According to r2SCAN+rVV10, a free-standing (001) film of 6 cation layers cut from non-polar orthorhombic (Pbcn) Hf0.5Zr0.5O2 (indexed on a 5.0 × 5.7 × 5.2 Å cell, Hf and Zr in alternate planes, with 2 H2O taken up on each face per 28 Å² cell) (remark: not checked against measurements) has an avg. bond length of surface O (CN = 3) of 2.09 Å, an average Bader charge of 3-fold coordinated surface O of -1.33 e, an average metal–OH bond length of surface μ_1-OH of 2.05 Å, a mean Bader charge qB of surface OH ligands bound to 1 metal centre of -0.68 e, an average M–OH bond length for surface OH coordinated to 2 cations of 2.13 Å and an average Bader charge of surface OH bonded to 2 cations of -0.69 e.
At the r2SCAN+rVV10 level, free-standing HfO₂(111) (cubic P4̄3m parent phase, thickness of 5 cation layers) (at -6% biaxial strain, bare, held to its symmetry) (remark: not checked against measurements; keeps its phase only while its symmetry is held) shows a ⟨dM–O⟩ for μ_3-O at the positive polar surface of 2.12 Å, an average net atomic charge (Bader) of oxygen with 3 cation neighbors at the polarization's positive face of -1.32 e, a ⟨dM–O⟩ for μ_4-O at the positive polar surface of 2.15 Å and an average net atomic charge (Bader) of oxygen with 4 cation neighbors at the polarization's positive face of -1.34 e.
According to r2SCAN+rVV10, a freestanding ZrO₂ membrane with (101) faces and 5 cation layers, derived from the tetragonal P42/nmc polymorph (Miller indices based on a 3.6 × 3.6 × 5.2 Å unit cell, each surface carrying 4 extra O in peroxide form per 45 Å² cell) (remark: not checked against measurements) has an avg. O bond length (O CN = 3, higher-E_vac side) of 2.08 Å, a Bader charge averaged over O atoms bound to 3 cations on the face of higher vacuum level of -1.29 e, an avg. O bond length (O CN = 4, higher-E_vac side) of 2.23 Å, a Bader charge averaged over O atoms bound to 4 cations on the face of higher vacuum level of -1.35 e, a mean bond length of peroxide O bound to 2 cations (at the face with the higher vacuum level) of 2.21 Å and a mean Bader charge of peroxide O bound to 2 cations (at the face with the higher vacuum level) of -0.64 e.